Calculated properties

Calculations on a Sc2BiSbO8(010) slab in Cmmm (6.9 Å thick film) with HSE06 yield an electron affinity of 5.9 eV.

Calculations on a Cd3ZnS2Se2(010) slab in Amm2 (10.5 Å thick film) with TASK yield an electron affinity of 3.0 eV.

With r²SCAN, we obtain for a KZnSb(11-20) slab in P-6m2 (9.0 Å thick film) an electron affinity of 2.5 eV.

With vdW-DF2, we obtain for a CaZn2P2(10-11) slab in P-3m1 (9.2 Å thick film) an electron affinity of 4.0 eV.